Calculations on Sn2GeC (No. 156) with WC (remark: doubtful) yield a density of states within about 0.2 eV of the Fermi level of 0.215 states/eV per atom.
With PET-OMat-S+D3(BJ) (machine-learned potential), we obtain for Cs2AgAuI3Cl3 (Amm2) (Amm2 order with 33% unlike pairs) an energy relative to the Fmm2 order of -3.147 meV/atom.
Calculations on a 2D slab of CuCl2 (-1.5% uniaxial strain in its plane, at right angles to a shortest lattice vector) with r2SCAN meta-GGA (remark: doubtful) yield an ionization potential of 7.09 eV.
With DFT (PBEsol), we obtain for HfMoN2 (No. 187) (remark: doubtful: it includes the strain energy of another functional's geometry) a formation energy of -1.07 eV per atom.
With PBE+U, we obtain for LiNiAsO4 (No. 62) a volume of 11.0 Å³ per atom.
With PBE+D3(BJ), we obtain for ordered AlSe0.5S0.5 (No. 160) (+2.4% biaxial strain in the (0001) plane, other dimensions held) a hole mass (harmonic mean over directions) of 0.531 m_e, an energy relative to the unstrained cell of 9.870 meV/atom and a mean in-plane stress, positive in tension of 2.812 GPa.
With rSCAN, we obtain for Co2NCl (P3m1) a calculated band gap of 0.00 eV.
Calculations on InScO3 (No. 161) (at 10 GPa) with DFT (PBEsol) yield a lattice constant a of 5.342 Å, a lattice constant c of 14.05 Å, a density of 5.961 g/cm³, a mean distance to the nearest neighbour of 2.040 Å, a shortest distance from Sc to its first shell of neighbours of 2.027 Å and a longest distance from Sc to its first shell of neighbours of 2.154 Å.
Calculations on RuCo7 (No. 38) (+1% uniaxial strain along [010]) with DFT (PBE) yield a net magnetic moment of 1.40 μB per atom.
With rev-vdW-DF2, we obtain for GaBNP (P3m1) (at 6 GPa) a volume of 12.1 Å³ per atom.
Calculations on ordered Ge0.25Si0.75 (No. 156) (-1% biaxial strain in the (10-10) plane) with Tersoff (force field) yield a volume of 20.4 Å³ per atom.
With PBE+SOC, we obtain for TiPtSi2 (Pmmm) a density of states within about 0.2 eV of the Fermi level of 0.545 states/eV per atom and a mean Fermi velocity of 4.307 10⁵ m/s.